{"compound": "atomic H adsorbed on α-quartz SiO2(10-10) with 7.6 vicinal silanols per nm²", "system": "coverage 0.76 per nm²", "method": "r²SCAN+rVV10", "shortest non-bonded adsorbate H to surface Si distance [Å]": 3.14}